First-principles data

When Dy6BiO12 (R-3) is calculated with r2SCAN (remark: 4f moments left out), the largest atomic magnetic moment is 0.40 μB. We ran r²SCAN+U on Mg4FeO5 (P21/m) and found that its largest atomic magnetic moment is 3.35 μB, its saturation magnetisation μ_0M_s is 0.00 T and its energy of the lowest non-ferromagnetic order relative to the ferromagnetic state is -17 meV per magnetic atom. We ran r2SCAN on SrLu2NiO5 (Pnma) and found that its largest atomic magnetic moment is 1.52 μB, its saturation magnetisation μ_0M_s is 0.00 T and its energy of the lowest non-ferromagnetic order relative to the ferromagnetic state is -4 meV per magnetic atom. When MnGeO₄ (Pmc2₁) is calculated with r²SCAN+U (remark: the magnetic order is undecided), the largest atomic magnetic moment is 2.64 μB, the saturation magnetisation μ_0M_s is 0.58 T and the energy of the lowest non-ferromagnetic order relative to the ferromagnetic state is 0.2 meV per magnetic atom. When manganese chromium oxide (MnCr₂O₄) (Fd3̄m) is calculated with r²SCAN+U, the largest atomic magnetic moment is 4.02 μB, the saturation magnetisation μ_0M_s is 0.15 T and the energy of the lowest non-ferromagnetic order relative to the ferromagnetic state is -25 meV per magnetic atom. Experimentally, MnCr2O4 (Fd-3m) has a saturation moment per atom of 0.171 μB (spinel). When SrCa3Al2Ge2O12 (P-4m2) is calculated with r²SCAN+rVV10 (remark: the magnetic order is undecided), the largest atomic magnetic moment is 0.07 μB, the saturation magnetisation μ_0M_s is 0.04 T, the Fermi-level spin polarization magnitude is 6 % and the energy of the lowest non-ferromagnetic order relative to the ferromagnetic state is 1 meV per magnetic atom. When lithium nickel oxide (LiNiO₂) (P2₁/c) is calculated with r²SCAN+U, the largest atomic magnetic moment is 1.13 μB, the saturation magnetisation μ_0M_s is 0.35 T and the energy of the lowest non-ferromagnetic order relative to the ferromagnetic state is 5 meV per magnetic atom. We ran r2SCAN on manganese germanide (Mn₂Ge) (P6₃/mmc) and found that its largest atomic magnetic moment is 3.69 μB, its saturation magnetisation μ_0M_s is 0.00 T, its Fermi-level spin polarization magnitude is 0.00 % and its energy of the lowest non-ferromagnetic order relative to the ferromagnetic state is -58 meV per magnetic atom.